Calculated properties

Mg$_{32}$TeSe$_{25}$S$_6$ in P$\bar{6}$m2, (10$\bar{1}$0) facet / PBEsol / surface energy γ: 0.6 J/m^2
LiCuAl$_2$ intermetallic in Fm$\bar{3}$m / r2SCAN / density: 3.86 g/cm3 / decomposition energy ΔE$_d$ (compound minus competing phases): 45 meV atom⁻¹ / cohesive energy E$_c$: 3.36 eV/atom / N(E$_F$): 0.20 per eV per atom
Ca$_2$ZrO$_4$ (calcium zirconium oxide) in Pbam, V$_{O}$ center / the study of a defect (r2SCAN, against HSE06's band edges) / mid-gap defect formation enthalpy ΔH$_f$(V_O) under extreme oxygen-poor growth conditions: -0.64 eV
LiBeGaAs$_2$ (lithium beryllium gallium arsenide) in P$\bar{4}$m2, (113) facet / r2SCAN / surface energy γ: 0.7 J/m^2
MoGa$_6$Al$_7$Sb$_6$As$_7$Cl in R3 / r2SCAN+rVV10 / total magnetic moment per atom: 0.0 μB/atom
MnNb$_7$S$_{16}$ (manganese niobium sulfide) in Pmma / r2SCAN+rVV10 / bulk modulus: 48 GPa
Fe$_2$CoB (iron cobalt boride) in Pnma / r2SCAN / density: 7.73 g/cm3 / decomposition energy ΔE$_d$ (compound minus competing phases): 128 meV atom⁻¹ / cohesive energy E$_c$: 5.18 eV/atom / N(E$_F$): 0.52 per eV per atom
Mg$_2$Pt$_3$O$_6$(OH)$_4$ in R$\bar{3}$ / HSE06 / theoretical electronic band gap: 3.5 eV
CaPd$_2$Ga$_2$ intermetallic in Fddd, (101) facet / r2SCAN / surface energy γ: 0.8 J/m^2
Zr$_8$Ru$_2$N$_5$ (zirconium ruthenium nitride) in P4/mmm / r2SCAN / density: 7.80 g/cm3 / cohesive energy E$_c$: 6.96 eV/atom / N(E$_F$): 0.226 per eV per atom
Zn$_3$BeTe$_4$ (zinc beryllium telluride) in R3m, (11$\bar{2}$0) facet / r2SCAN+rVV10 / IP: 5.4 eV
dicalcium ruthenate in Pbca, bands: r2scan, kelvin: 600 / r2SCAN+DMFT on the frontier bands at 600 K, paramagnetic / band gap in the paramagnetic state (frontier-band DMFT): 1.8 eV / long-time local moment m$_z$ (frontier-band DMFT, PM phase): 2 Bohr magnetons